HSE06 on r2SCAN geometries (VASP) gives As_C at the (111) intrinsic stacking fault in C [Fd-3m] (q = +1) (remark: not checked against measurements) a ΔE_seg (site adjacent to the fault plane, nearest position, negative = segregation favored) of -0.428 eV.

HSE06 on r2SCAN geometries (VASP) predicts that C solute atom at an As lattice site, coherent TB on (111), in As1 Ga1 [F-43m] (rotation-type twin, total supercell charge -1) (remark: not checked against measurements; uncertain by about 0.005 eV from the potential step across the fault) has a dopant segregation energy at the site closest to the fault plane, taken from the side of the polar fault with the lower dopant energy, negative values meaning segregation is favored of 0.038 eV and a minimum segregation energy over sites near the planar fault, for the side of the polar fault on which the defect has the lower energy, negative if bound to the fault of 0.003 eV.

HSE06 on r2SCAN geometries gives Zr on Al's site at the intrinsic stacking fault on (111) in AlAs [F-43m] (charge +1) (remark: not checked against measurements) a dopant segregation energy at the site closest to the fault plane, taken from the side of the polar fault with the lower dopant energy, negative values meaning segregation is favored of -0.075 eV.

r²SCAN gives Sc on Zn's site at the coherent twin boundary on (111) in ZnSe [F-43m] (a rotation twin, charge +1) (remark: not checked against measurements) a dopant segregation energy at the site closest to the fault plane, taken from the side of the polar fault with the lower dopant energy, negative values meaning segregation is favored of -0.020 eV and a minimum segregation energy over sites near the planar fault, for the side of the polar fault on which the defect has the lower energy, negative if bound to the fault of -0.039 eV.

RPBE on r2SCAN geometries gives Cd replacing Cu at the peak of the γ-surface path for a 1/2[1-10] displacement on (110) in Cu [Fm-3m] (remark: not checked against measurements) a ΔE_seg (site adjacent to the fault plane, nearest position, negative = segregation favored) of -0.116 eV.

r2SCAN (VASP) gives Bi_Si at the ESF on the (111) plane in Si [Fd-3m] (q = +1) (remark: not checked against measurements) a ΔE_seg (site adjacent to the fault plane, nearest position, negative = segregation favored) of 0.005 eV and a minimum segregation energy among sites near the fault, negative if attractive of -0.076 eV.

HSE06 on r2SCAN geometries predicts that Ga solute atom at an Zn lattice site, coherent TB on (111), in Te1 Zn1 [F-43m] (rotation-type twin, total supercell charge +1) (remark: not checked against measurements) has a dopant segregation energy at the site closest to the fault plane, taken from the side of the polar fault with the lower dopant energy, negative values meaning segregation is favored of 0.002 eV.

PBEsol on rescaled r2SCAN geometries (VASP) predicts that Zr_Ga at the (111) intrinsic stacking fault in Ga1 P1 [F-43m] (q = +1) (remark: not checked against measurements; uncertain by about 0.005 eV from the potential step across the fault) has a dopant segregation energy at the site closest to the fault plane, taken from the side of the polar fault with the lower dopant energy, negative values meaning segregation is favored of -0.148 eV.

PBEsol on r2SCAN geometries predicts that Mn solute atom at an Ru lattice site, coherent TB on (10-11), in Ru [P63/mmc] (remark: not checked against measurements; this method finds another magnetic state) has an E_seg at the tighter in-plane site of the fault, negative for binding of -0.306 eV.

HSE06 on r2SCAN geometries (VASP) predicts that Cu occupying an interstitial site at an APB on the (110) plane of Ga1 Sb1 [F-43m] (q = +1) (remark: not checked against measurements) has a ΔE_seg, most favourable site in the fault, negative values favouring segregation of -0.071 eV.

PBEsol on r2SCAN geometries gives Si on Rh's site at the intrinsic stacking fault on (111) in Rh [Fm-3m] (remark: not checked against measurements) a ΔE_seg (site adjacent to the fault plane, nearest position, negative = segregation favored) of -0.125 eV.

PBEsol on r2SCAN geometries predicts that Li interstitial at the (0001) I1 stacking fault in O1 Zn1 [P63mc] (q = +1) (remark: not checked against measurements) has a minimum segregation energy over sites in the planar fault, for the side of the polar fault on which the defect has the lower energy, negative if bound to the fault of -0.195 eV.

RPBE on rescaled rev-vdW-DF2 geometries gives Al in place of one Ir atom 0.8 Å below the Si-terminated IrSi(011) surface (axes b < a < c) (remark: the same calculation in rev-vdW-DF2 missed its lab check on pure metals; reference state: a whole plane shifted sideways, so it may depend on the slab's size) an E_seg (vs. equivalent site 3.5 Å deep, negative when this site is preferred) of -0.11 eV.

r²SCAN predicts that germanium on a ruthenium site at an antiphase domain boundary lying on (112) in Al1 Ru1 [Pm-3m] (fault vector 1/2[11-1], slid laterally off the ideal configuration) (remark: not checked against measurements; may be too low, as whole planes slid) has a ΔE_seg (site adjacent to the fault plane, nearest position, negative = segregation favored) of -0.774 eV.

RPBE on r2SCAN geometries predicts that Fe_Au at the (111) intrinsic stacking fault in Au [Fm-3m] (remark: not checked against measurements; an electronic state is unsure) has a ΔE_seg (site adjacent to the fault plane, nearest position, negative = segregation favored) of 0.051 eV and a minimum segregation energy among sites near the fault, negative if attractive of 0.005 eV.

HSE06 on r2SCAN geometries gives O_N at the (111) intrinsic stacking fault in B1 N1 [F-43m] (q = +1) (remark: not checked against measurements) a dopant segregation energy at the site closest to the fault plane, taken from the side of the polar fault with the lower dopant energy, negative values meaning segregation is favored of 0.028 eV and a minimum segregation energy over sites near the planar fault, for the side of the polar fault on which the defect has the lower energy, negative if bound to the fault of -0.026 eV.

rev-vdW-DF2 predicts that the Hf_Ni defect 1.7 Å beneath the Ni/Si-terminated (111) surface of NiSi (b < a < c setting, Hf relaxes off-site) (remark: this method missed its lab check on pure metals; a host atom moved far off its site; reference state: metastable, as a structure with a displaced host atom lies lower) has an E_seg (vs. equivalent site 4.0 Å deep, negative when this site is preferred) of -1.02 eV.

r²SCAN predicts that the Ir vacancy at the (111) coherent twin boundary in Ir [Fm-3m] (remark: not checked against measurements) has a ΔE_seg (site adjacent to the fault plane, nearest position, negative = segregation favored) of -0.242 eV.

HSE06 on r2SCAN geometries (VASP) gives Si on B's site at the coherent twin boundary on (111) in BP [F-43m] (a rotation twin, charge +1) (remark: not checked against measurements; uncertain by about 0.005 eV from the potential step across the fault) a dopant segregation energy at the site closest to the fault plane, taken from the side of the polar fault with the lower dopant energy, negative values meaning segregation is favored of -0.043 eV.

BEEF-vdW on rescaled rev-vdW-DF2 geometries predicts that the Hf_Co defect 0.9 Å beneath the Co/Si-terminated (100) surface of CoSi (remark: the same calculation in rev-vdW-DF2 missed its lab check on pure metals) has an E_seg (vs. equivalent site 4.3 Å deep, negative when this site is preferred) of -2.45 eV.

PBEsol on r2SCAN geometries gives Te on Ge's site at the coherent twin boundary on (111) in Ge [Fd-3m] (charge 0) (remark: not checked against measurements; the reference site may not be converged; the charge may not stay on the guest; a lower structure may be missing) a ΔE_seg (site adjacent to the fault plane, nearest position, negative = segregation favored) of -0.114 eV and a minimum segregation energy among sites near the fault, negative if attractive of -0.213 eV.

PBEsol on r2SCAN geometries gives B substituting for Ga at the I1 intrinsic stacking fault on (0001) in Ga1 N1 [P63mc] (q = 0) (remark: not checked against measurements) a ΔE_seg (site adjacent to the fault plane, nearest position, negative = segregation favored) of -0.016 eV.

rev-vdW-DF2 gives Mn in place of one Ta atom 2.2 Å below the Ta(110) surface (remark: this method missed its lab check on pure metals; a lower magnetic state may have been missed; reference state: a lower magnetic state may have been missed) an E_seg (vs. equivalent site 4.6 Å deep, negative when this site is preferred) of 0.11 eV.

r²SCAN predicts that Ge_Si at the ESF on the (111) plane in C1 Si1 [F-43m] (q = 0) (remark: not checked against measurements) has a ΔE_seg (site adjacent to the fault plane, nearest position, negative = segregation favored) of 0.016 eV, a minimum segregation energy among sites near the fault, negative if attractive of -0.018 eV and a change in fault energy per 1% of sites, estimated for a dilute random solid solution of 0.4 mJ/m².

RPBE on rescaled r2SCAN geometries (VASP) gives gallium on an aluminum site at an antiphase domain boundary lying on (111) in Al3 Sc1 [Pm-3m] (rigid-body shift (1/2)[1-10]) (remark: not checked against measurements) a ΔE_seg (site adjacent to the fault plane, nearest position, negative = segregation favored) of -0.006 eV and a minimum segregation energy among sites near the fault, negative if attractive of -0.028 eV.

PBEsol on rescaled r2SCAN geometries (VASP) gives Cd_In at the (111) intrinsic stacking fault in As1 In1 [F-43m] (q = -1) (remark: not checked against measurements; uncertain by about 0.005 eV from the potential step across the fault) a dopant segregation energy at the site closest to the fault plane, taken from the side of the polar fault with the lower dopant energy, negative values meaning segregation is favored of 0.025 eV and a minimum segregation energy over sites near the planar fault, for the side of the polar fault on which the defect has the lower energy, negative if bound to the fault of 0.006 eV.

PBEsol on r2SCAN geometries gives Ir on Al's site at the top of the slip by 1/6[11-2] on (111) in Al [Fm-3m] (remark: not checked against measurements) a ΔE_seg (site adjacent to the fault plane, nearest position, negative = segregation favored) of 0.051 eV and a minimum segregation energy among sites near the fault, negative if attractive of -0.056 eV.

r2SCAN+rVV10 on rescaled rev-vdW-DF2 geometries gives As in place of one Ni atom in the top plane of the Ni-terminated δ-Ni2Si(100) surface (axes b < a < c) (remark: the same calculation in rev-vdW-DF2 missed its lab check on pure metals; metastable, as the impurity lies lower away from the site) an E_seg (vs. equivalent site 4.4 Å deep, negative when this site is preferred) of -3.43 eV.

PBEsol on r2SCAN geometries predicts that Nb solute atom at an Mo lattice site, coherent TB on (112), in Mo [Im-3m] (remark: not checked against measurements) has a ΔE_seg (site adjacent to the fault plane, nearest position, negative = segregation favored) of 0.045 eV.

r2SCAN+rVV10 on rescaled rev-vdW-DF2 geometries predicts that one Al atom filling a single Ni vacancy 0.7 Å beneath the Si-terminated (111) facet of NiSi2 (remark: the same calculation in rev-vdW-DF2 missed its lab check on pure metals; reference state: metastable, as a structure with a displaced host atom lies lower) has an E_seg (vs. equivalent site 3.8 Å deep, negative when this site is preferred) of -1.29 eV.

RPBE on r2SCAN geometries gives Ca replacing Pt at the peak of the γ-surface path for a 1/6[11-2] displacement on (111) in Pt [Fm-3m] (remark: not checked against measurements) a ΔE_seg (site adjacent to the fault plane, nearest position, negative = segregation favored) of -0.211 eV.

HSE06 on r2SCAN geometries (VASP) gives Ge_P at the (111) intrinsic stacking fault in Al1 P1 [F-43m] (q = -1) (remark: not checked against measurements; uncertain by about 0.005 eV from the potential step across the fault) a dopant segregation energy at the site closest to the fault plane, taken from the side of the polar fault with the lower dopant energy, negative values meaning segregation is favored of 0.009 eV and a minimum segregation energy over sites near the planar fault, for the side of the polar fault on which the defect has the lower energy, negative if bound to the fault of -0.011 eV.